At the SCAN0 level, wurtzite BeS (space group No. 186) (-0.75% biaxial strain parallel to (11-20)) shows a theoretical electronic band gap of 5.51 eV. Experimentally, unstrained BeS (F-43m) has a band gap of 5.5 eV. At the DFT-PBEsol level, La3NiAl5 (space group No. 189) shows a volume of 22.0 Å³ per atom. According to DFT-PBEsol, YLaSi2 (space group Amm2) has a density of states within about 0.2 eV of the Fermi energy of 0.739 states/eV per atom, a Fermi-surface average of vF of 2.980 10⁵ m/s, a Hill-averaged shear modulus GH of 51.48 GPa, a polycrystalline Young's modulus (Hill) of 127.8 GPa, a ħω_p (directional average) of 3.169 eV and a direction-averaged resistivity scaling figure of merit (ρ0λ) of 19.19 10⁻¹⁶ Ω m². According to DFT-r2SCAN, SrB2C2 (space group No. 140) has a direction-averaged lattice contribution to the thermal conductivity at 300 K of 34.64 W/m-K, a κL (⊥ c, 300 K) of 45.10 W/m-K, a c-axis lattice thermal conductivity at 300 K of 13.72 W/m-K and an isotropic average of the lattice thermal conductivity tensor at 300 K in the absence of isotopic disorder of 37.49 W/m-K.